Simulation summary

tetragonal Zn5SeTe4 [I-4m2, No. 119]
functional: PBEsol
incompressibility: 53 GPa

monoclinic HgCd4SeTe4 [Cm, No. 8]
functional: Stillinger-Weber (force field)
incompressibility: 45 GPa

monoclinic CuLaSrSe3 [P2_1/m, No. 11]
functional: PET-OMAD-S (machine-learned potential)
incompressibility: 44 GPa

tetragonal BaLi2SiTe4 [I-42m, No. 121]
functional: PET-MAD-S 1.6 (machine-learned potential)
incompressibility: 28 GPa